DFT results

When CsRb₄Br₅(1 1 0) (space group #139) (film thickness 3.5 Å) is calculated with mBEEF, the electron affinity is 1.35 eV.
We ran r²SCAN on a (001) film of Ce₂S₃ (roughly 8 angstroms thick) and found that its electron affinity is 3.58 eV.
We ran r²SCAN on the (11-20) surface of rhombohedral KO3I (space group R3m) (6.2 Å film) and found that its electron affinity is 2.54 eV.
We ran HSE06 on a sheet of Bi₂Sb₄SeTe₈ (remark: doubtful) and found that its electron affinity is 4.27 eV.
When the (110) surface of BaSiF6 (space group Fm-3m) (15.1 Å film) is calculated with r2SCAN-L, the electron affinity is 1.82 eV.
When the (100) surface of CsBeF3 (space group P212121) (9.6 Å film) is calculated with sX-LDA, the electron affinity is 0.85 eV.
We ran HISS on In₂AlNP₂(0 1 0) (space group #44) (film thickness 9.8 Å) and found that its electron affinity is 4.00 eV.
When the (001) surface of AgGaOS (space group P21/c) (14.6 Å film) is calculated with PBEsol, the electron affinity is 4.73 eV.
When a sheet of ZrICl (space group #12) (1 ML) is calculated with HSE06+D3, the electron affinity is 3.30 eV.
We ran HSE06 on the (110) surface of Cs2SrZn2Se4 (space group C2/m) (12.2 Å film) and found that its electron affinity is 2.53 eV.
We ran HSE06 on Li₆UO₆(101̄1) (space group #166) (film thickness 10.3 Å) and found that its electron affinity is 1.57 eV.
When MgHf₂O₅(0 1 0) (space group #63) (film thickness 10.3 Å) is calculated with LAK, the electron affinity is 3.71 eV.